DFT results

r2SCAN+U gives Pb2MnO4 (space group P-421c) a shortest Mn–O bond length of 1.89 Å and a shortest Pb–O bond length of 2.21 Å.
DFT-r2SCAN predicts that Ca2LaCu9 (space group No. 166) has a first-neighbor distance r(Cu–Cu) of 2.50 Å, a shortest La–Cu bond length of 3.00 Å and a shortest Ca–Cu bond length of 3.04 Å.
DFT-r2SCAN gives Mg4RhIrSn2 (space group P-6m2) a shortest Ir–Sn bond length of 2.62 Å, a shortest Rh–Sn bond length of 2.62 Å, a shortest Mg–Ir bond length of 2.81 Å and a shortest Mg–Rh bond length of 2.82 Å.
DFT-r2SCAN gives Sr2AgZn2 (space group No. 12) a first-neighbor distance r(Zn–Zn) of 2.55 Å, a shortest Ag–Zn bond length of 2.67 Å, a shortest Sr–Zn bond length of 3.28 Å and a shortest Sr–Ag bond length of 3.33 Å.
r2SCAN+U predicts that Ca2NiTaO6 (space group No. 11) has a shortest Ta–O bond length of 1.96 Å, a shortest Ni–O bond length of 1.98 Å and a shortest Ca–O bond length of 2.32 Å.
DFT-r2SCAN predicts that Sc3Mn2Co7 (space group R-3m) has a first-neighbor distance r(Co–Co) of 2.38 Å, a shortest Mn–Co bond length of 2.47 Å, a shortest Sc–Co bond length of 2.79 Å and a shortest Sc–Mn bond length of 2.86 Å.
r2SCAN+rVV10 predicts that BaAs (space group P-6m2) has a first-neighbor distance r(As–As) of 2.61 Å and a shortest Ba–As bond length of 3.25 Å.
DFT-r2SCAN gives UCr2Si2 (space group No. 139) a first-neighbor distance r(Si–Si) of 2.36 Å, a shortest Cr–Si bond length of 2.47 Å and a shortest U–Si bond length of 3.09 Å.
r2SCAN+rVV10 predicts that Cs3Cu2Cl5 (space group No. 62) has a shortest Cu–Cl bond length of 2.21 Å and a shortest Cs–Cl bond length of 3.34 Å.
r2SCAN+rVV10 predicts that Cs4NaPu3Br12 (space group Im-3m) has a shortest Na–Br bond length of 2.89 Å, a shortest Pu–Br bond length of 2.89 Å and a shortest Cs–Br bond length of 4.09 Å.
r2SCAN+U predicts that MnTe2O5 (space group P42/nbc) has a shortest Te–O bond length of 1.88 Å and a shortest Mn–O bond length of 2.11 Å.
DFT-r2SCAN predicts that PdCuZn (space group No. 107) has a shortest Cu–Zn bond length of 2.51 Å and a shortest Pd–Zn bond length of 2.60 Å.
DFT-r2SCAN predicts that Sc4PNS2 (space group No. 10) has a shortest Sc–N bond length of 2.31 Å, a shortest Sc–P bond length of 2.52 Å and a shortest Sc–S bond length of 2.58 Å.
DFT-r2SCAN gives CaCoGa (space group No. 129) a shortest Co–Ga bond length of 2.44 Å and a shortest Ca–Co bond length of 2.99 Å.
DFT-r2SCAN gives YRh2Si (space group No. 194) a shortest Rh–Si bond length of 2.39 Å, a shortest Y–Rh bond length of 2.99 Å and a shortest Y–Si bond length of 3.18 Å.
r2SCAN+rVV10 gives PbBi2Se4 (space group No. 166) a shortest Bi–Se bond length of 2.86 Å and a shortest Pb–Se bond length of 3.04 Å.
r2SCAN+U+rVV10 gives VMoO5 (vanadyl molybdate) (space group No. 1) a shortest V–O bond length of 1.60 Å and a shortest Mo–O bond length of 1.69 Å.
DFT-r2SCAN predicts that Pb5ZnGa6S15 (space group No. 40) has a shortest Ga–S bond length of 2.21 Å, a shortest Zn–S bond length of 2.34 Å and a shortest Pb–S bond length of 2.73 Å.
DFT-r2SCAN gives Hf2CrAl (space group No. 123) a shortest Hf–Cr bond length of 2.78 Å and a shortest Hf–Al bond length of 2.91 Å.
DFT-r2SCAN predicts that VFe2Co (space group No. 225) has a shortest Fe–Co bond length of 2.50 Å and a shortest V–Fe bond length of 2.50 Å.
r2SCAN+rVV10 gives CsUSe3 (space group No. 221) a shortest U–Se bond length of 2.73 Å and a shortest Cs–Se bond length of 3.86 Å.
DFT-r2SCAN predicts that V2WRu (space group No. 123) has a shortest V–Ru bond length of 2.62 Å and a shortest V–W bond length of 2.62 Å.
r2SCAN+rVV10 gives KLi3Th2Se6 (space group No. 12) a shortest Li–Se bond length of 2.65 Å, a shortest Th–Se bond length of 2.76 Å and a shortest K–Se bond length of 3.20 Å.
DFT-r2SCAN gives SrCo2AsN (space group No. 63) a shortest Co–N bond length of 1.79 Å, a shortest Co–As bond length of 2.44 Å and a shortest Sr–N bond length of 2.65 Å.